Calculated properties

Within r2SCAN meta-GGA, tetragonal NiBa3ON2 (P4/mmm) is found to have a F_vib including zero-point energy at 50 K of 38 meV per atom, a F_vib including zero-point energy at 100 K of 33 meV per atom, a F_vib including zero-point energy at 200 K of 13 meV per atom, a F_vib including zero-point energy at 298 K of -18 meV per atom, a F_vib including zero-point energy at 600 K of -152 meV per atom and a F_vib including zero-point energy at 1000 K of -388 meV per atom.
cubic Hf6ScN8 (Fm-3m) was studied in r2SCAN meta-GGA, where its F_vib including zero-point energy at 50 K equals 65 meV per atom, its F_vib including zero-point energy at 100 K equals 63 meV per atom, its F_vib including zero-point energy at 200 K equals 54 meV per atom, its F_vib including zero-point energy at 298 K equals 37 meV per atom, its F_vib including zero-point energy at 600 K equals -51 meV per atom and its F_vib including zero-point energy at 1000 K equals -223 meV per atom.
trigonal BaB12H12 (P31c) was studied in r2SCAN meta-GGA, where its F_vib including zero-point energy at 50 K equals 188 meV per atom, its F_vib including zero-point energy at 100 K equals 188 meV per atom, its F_vib including zero-point energy at 200 K equals 184 meV per atom, its F_vib including zero-point energy at 298 K equals 178 meV per atom, its F_vib including zero-point energy at 600 K equals 140 meV per atom and its F_vib including zero-point energy at 1000 K equals 52 meV per atom.
B19 IrW (Pmma) was studied in r2SCAN meta-GGA, where its F_vib including zero-point energy at 50 K equals 27 meV per atom, its F_vib including zero-point energy at 100 K equals 24 meV per atom, its F_vib including zero-point energy at 200 K equals 4 meV per atom, its F_vib including zero-point energy at 298 K equals -26 meV per atom, its F_vib including zero-point energy at 600 K equals -164 meV per atom and its F_vib including zero-point energy at 1000 K equals -406 meV per atom.